First-principles data

MgYPdAu, (110)-oriented slab, about 12 Å thick by DFT-PBEsol => electronic DOS in a window of about ±0.2 eV centered on the Fermi energy 0.617 states/eV per atom
hexagonal cadmium selenide, Pd at the Cd position (PdCd), 1 in 18 by AM05 => total spin magnetic moment of the cell 1.995 μB, maximum spin magnetic moment on a single atom 0.726 μB
In2AlAs3 (space group Cmc21), (110) surface, 4.1 Å film by DFT-HSE06 => CBM depth below vacuum 3.19 eV
Ba₄CaAl₅Sn (space group P6̄m2) by DFT-HSE06 => electronic DOS in a window of about ±0.4 eV centered on the Fermi energy 0.288 states/eV per atom
ordered Sn₀.₂₅Si₀.₇₅ (space group P4̄m2), neutral native Sn interstitial (Snᵢ), 32-atom cell, Si-rich by DFT (LDA) => ΔEf 3.12 eV
Cd5Hg3Te8 (space group Cm) by PBEsol+D3 => computed energy of the lowest unoccupied state relative to the highest occupied state 0.000 eV
B3As2Sb (space group I-4m2), S substituting for As, 1 in 10 by DFT-r2SCAN => lattice constant a 3.486 Å, length of lattice vector c 14.81 Å, ⟨d⟩ from the doped site to its 4 NNs 2.050 Å, relative change in mean atomic volume -0.991 %
TiZr₂TaSe₈ (space group C2/m), As at the Se position (AsSe) (site 1 of 4), 1 in 16 by DFT-r2SCAN (remark: doubtful: it includes the strain energy of another functional's geometry) => energy of substitution 1.16 eV
Ti₂Sn₃S₆Se₄ (space group C2/m), two-dimensional (2D) nanosheet, 2 layers by r²SCAN+D3(BJ) => electronic DOS in a window of about ±0.2 eV centered on the Fermi energy 0.113 states/eV per atom
MgYCu₄ (space group F4̄3m) by DFT-r2SCAN => lattice constant a 7.169 Å
Sc₃CoAg₂ (space group Cmmm), neutral Ag vacancy (VAg) (next to 6 Ag and 8 Sc), 36-atom cell, from the pure elements by MS-B86bl (remark: doubtful: it includes the strain energy of another functional's geometry) => ΔEf 1.45 eV
hexagonal magnesium diboride, Nb at the Mg position (NbMg), 25% Nb by r²SCAN+D3(BJ)-ATM => electronic DOS in a window of about ±0.4 eV centered on the Fermi energy 0.261 states/eV per atom
(100) CaPt₂AlSi surface (space group P4/nmm), 8.3 Å film by DFT-PBEsol => electronic DOS in a window of about ±0.2 eV centered on the Fermi energy 0.482 states/eV per atom
Zn₂Cr₃AlSe₈ (space group R3̄m), neutral interstitial Cu atom (Cuᵢ), 28-atom cell by DFT-r2SCAN => total spin magnetic moment of the cell 18.93 μB, maximum spin magnetic moment on a single atom 3.169 μB
(001) Zr₂Sn surface (space group Pnma), 13.7 Å film by DFT-r2SCAN => electronic DOS in a window of about ±0.2 eV centered on the Fermi energy 0.861 states/eV per atom
chalcopyrite magnesium silicon arsenide, Hf at the Mg position (HfMg), 1 in 10 by DFT-PBEsol => total spin magnetic moment of the cell 1.926 μB, maximum spin magnetic moment on a single atom 0.564 μB
Cu₂ZnSnS₄ (CZTS) (space group I4̄2m), Pt at the Sn position (PtSn), 1 in 4 by DFT-HSE06 (remark: doubtful: it includes the strain energy of another functional's geometry) => energy of substitution 2.66 eV
Ca2Zn3In (space group Cm), Ag substituting for In, 1 in 4 by DFT-r2SCAN => electronic DOS in a window of about ±0.4 eV centered on the Fermi energy 0.471 states/eV per atom
Ni₂Ge₃O₈ (space group C2/m) by DFT-r2SCAN (remark: doubtful) => harmonic mean of the directional hole effective masses 1.853 m0
BaSrSeTe (space group R3m) by DFT-PBEsol => formation energy -1.89 eV per atom
FeIn₂O₄ (space group I4₁/amd) by DFT-PBEsol => electronic DOS in a window of about ±0.4 eV centered on the Fermi energy 0.448 states/eV per atom, spin polarisation near the Fermi level -93.71 %, maximum spin magnetic moment on a single atom 3.440 μB
Rh₆CoPt₂, (100)-oriented slab, about 11 Å thick (on the ordered crystal's own axes), with Cu for the outermost Rh by HISS => computed E_gap 0.00 eV
Ge₄Si₁₁C (space group Pm) by GFN1-xTB (tight binding) => electronic DOS in a window of about ±0.4 eV centered on the Fermi energy 0.138 states/eV per atom
Ba2AuIn4Ge3 (space group P-4m2) by BEEF-vdW => electronic DOS in a window of about ±0.4 eV centered on the Fermi energy 0.409 states/eV per atom
(112̄0) PbSnPo₂ surface (space group R3̄m), 9.2 Å film by HISS (remark: doubtful: it includes the strain energy of another functional's geometry) => surface energy per unit area 0.20 J/m2
(110) Mn₄Co₃Ni surface (space group P4/mmm), 8.0 Å film by DFT-HSE06 => magnetization M 2.64 μB per atom
Mg3PdIn (space group C2/m), (110) surface, 8.3 Å film by SCAN+rVV10 (remark: doubtful: it includes the strain energy of another functional's geometry) => surface energy per unit area 1.04 J/m2
Co₂PtCu₄Al₃ (space group P3m1), Ni at the Cu position (NiCu) (site 4 of 4), 1 in 12 by DFT-r2SCAN => lattice constant a 4.054 Å, length of lattice vector c 9.982 Å, ⟨d⟩ from the doped site to its 11 NNs 2.649 Å, relative change in mean atomic volume -0.563 %
(101) Pd₃Al surface (space group I4/mcm), 8.9 Å film by DFT-r2SCAN => surface energy per unit area 1.55 J/m2
T′-La2CuO4 (space group I4/mmm) by BEEF-vdW => electronic DOS in a window of about ±0.4 eV centered on the Fermi energy 0.260 states/eV per atom
AcHO2 (space group P21), (100) surface, 17.0 Å film by HISS => ionization potential (IP) 5.79 eV
PdNi (space group P3m1) by DFT-HSE06 => computed E_gap 0.00 eV